Simulation summary

Bi2Fe4O9 (space group Pbam)
functional: r2SCAN+U
O vacancy formation energy E_vac at the surface: 2.36 eV

triclinic LiFeB₂O₅ (space group P-1), element: O
functional: r2SCAN+U
O vacancy formation energy E_vac at the surface: 3.18 eV

rhombohedral WPoO₆ (space group R-3), element: O, face: (0 1 2)
functional: r2SCAN+U
O vacancy formation energy E_vac at the surface: -0.91 eV

orthorhombic LiBiO₃ (lithium bismuthate) (space group Pnna)
functional: r2SCAN
O vacancy formation energy E_vac at the surface: -0.41 eV

triclinic Ca₂Co₃O₈ (space group P-1), element: O
functional: r2SCAN+U
O vacancy formation energy E_vac at the surface: 1.02 eV

PuV2O7 (space group Pa-3), element: O
functional: r2SCAN
O vacancy formation energy E_vac at the surface: 3.14 eV

triclinic AuV₂O₆ (space group P-1), element: O
functional: r2SCAN+U
O vacancy formation energy E_vac at the surface: 2.74 eV

monoclinic BiMg₂V₃O₁₂ (space group C2/c), element: O
functional: r2SCAN+U
O vacancy formation energy E_vac at the surface: 0.00 eV